First-principles data

zincblende InP, O-N pair (O_P–N_P), charge 0, spin 1/2, about Cs symmetry, nucleus: In with 4 P at 2.56 Å, 4.25 Å from the atom with the most spin, mean of 2 alike / DFT-HSE06 / spin-up minus spin-down electron count in the atom's Voronoi cell 0.015 electrons / site-projected net spin of s character (PAW sphere) 0.004 electrons / p contribution to the site's PAW-sphere spin magnetisation 0.007 electrons / d contribution to the site's PAW-sphere spin magnetisation 0.003 electrons
HfO2 (Pca21), Ti on Hf's site next to interstitial H, charge -2, spin 1/2, about C1 symmetry, nucleus: Hf with 7 O at 2.02 to 2.30 Å, 3.72 Å from the atom with the most spin / PBEsol on HSE06 geometries (remark: the electron may be partly the host's own) / spin-up minus spin-down electron count in the atom's Voronoi cell 0.004 electrons
zincblende GaP (#216), substitutional Mn on the Ga site (Mn_Ga), charge 0, spin 2, about C3v symmetry, nucleus: P with 4 Ga at 2.36 Å, 5.98 Å from the atom with the most spin, mean of 3 alike / DFT-HSE06 / spin-up minus spin-down electron count in the atom's Voronoi cell -0.026 electrons / p contribution to the site's PAW-sphere spin magnetisation -0.018 electrons
Si-I, vacancy-Bi pair (v_Si–Bi_Si), charge -1, spin 1, about C3v symmetry, nucleus: Si with 4 Si at 2.36 to 2.37 Å, 2.36 Å from the atom with the most spin, mean of 6 alike / PBEsol on HSE06 geometries / spin-up minus spin-down electron count in the atom's Voronoi cell 0.037 electrons